WRu4Al3 [#139], neutral aluminum antisite on the tungsten site, 32-atom cell | r²SCAN | average outward relaxation of the first-neighbor shell around the defect -0.008 Å | greatest distance moved by any host atom 0.049 Å
Fe4Pd4Ni [I4/mmm], (001) surface, 3.6 Å film | GGA-PBEsol | work function Φ 4.75 eV
rutile SnO2 (101), 5.3 Å film | r²SCAN | conduction band minimum below the vacuum level 6.20 eV; vs experiment: SnO2 (P42/mnm): electron affinity = 4.8 eV
CsO (110) [#64], 10.6 Å film | HSE12s | ionization energy 2.84 eV
Ce2N2Se (10-11) [#164], 12.1 Å film | r2SCAN+D3(BJ)-ATM (remark: doubtful: it includes the strain energy of another functional's geometry) | surface formation energy 1.49 J m-2
CaP [#189], tin dopant on a phosphorus site (site 1 of 2), 1 in 18 | mBEEF (remark: doubtful: it includes the strain energy of another functional's geometry) | energy of substitution 2.40 eV
Sb3Se4 [#166], isolated sheet, 1 layer | HSE12s (remark: doubtful) | work function Φ 4.54 eV
Se (111) [#221], 12.9 Å film | HSE (remark: doubtful: it includes the strain energy of another functional's geometry) | surface formation energy 0.27 J m-2; vs experiment: Se (P3121): mean surface energy = 0.291 J/m² (sessile drop)
Ta4W3 [R-3m] | HSE | density of states within about 0.4 eV of the Fermi energy 0.690 states/eV per atom
LaNiCuSi2 (100) [#129], 6.1 Å film | r2SCAN+rVV10 | density of states within about 0.2 eV of the Fermi energy 0.630 states/eV per atom
RhPd5 [#123] | HSE | calculated band gap Eg 0.00 eV
TiTaWRu [#99], neutral tungsten-site vacancy, 32-atom cell | HSE | density of states within about 0.4 eV of the Fermi energy 0.540 states/eV per atom
CaLaZn (100) [#107], 3.6 Å film | HSE (remark: doubtful: it includes the strain energy of another functional's geometry) | surface formation energy 0.83 J m-2
Ni2InSn3 [#224] | r²SCAN | volumetric mass density 8.221 g/cm^3 | mean NN distance 2.682 Å | a-axis length 6.194 Å | mean Sn–neighbor distance (4 nearest neighbors) 2.682 Å | mean In–neighbor distance (4 nearest neighbors) 2.682 Å
Sr3Ta2TiO9 [#164], nitrogen dopant on an oxygen site (next to 2 Ta), 3.7% N | GGA-PBEsol | density of states within about 0.4 eV of the Fermi energy 0.205 states/eV per atom
Bi2Ge3O9 [P63/m] | HSE | calculated maximum gap around the Fermi energy 4.682 eV | calculated occupied-unoccupied gap 4.682 eV
Cs2NiP2S6 [#14], neutral phosphorus-site vacancy, 44-atom cell, from the pure elements | PET-OMat-S (machine-learned potential) | E_form 2.00 eV
La5AgTe8 [#82], neutral tellurium-site vacancy (site 1 of 2), 28-atom cell, from the pure elements | MACE-MPA-0 (machine-learned potential) | E_form 1.80 eV
Ir2Zn2B [P4/mbm] | PET-OMat-S (machine-learned potential) | formation energy per atom -0.24 eV/atom
TiTaO4 (010) [#13], 16.9 Å film | r²SCAN | density of states within about 0.2 eV of the Fermi energy 0.162 states/eV per atom | spin polarization P close to the Fermi level 99.75 % | maximum atom-resolved spin moment 0.725 μ_B
Mg6PtAg2 (10-10) [#164], 16.2 Å film | MS-PBEl (remark: doubtful: the cells may differ in a second way, such as a distortion that only some of them made, so their differences needn't come from the stated change) | work function Φ 3.58 eV
Hf2Se3Te [Pm] | r²SCAN | calculated occupied-unoccupied gap 0.193 eV
Ag2AuIn [#225] | HSE | calculated band gap Eg 0.00 eV
Nb2AuC (11-20) [#160], 6.2 Å film | PET-OMat-S (machine-learned potential) | surface formation energy 2.06 J m-2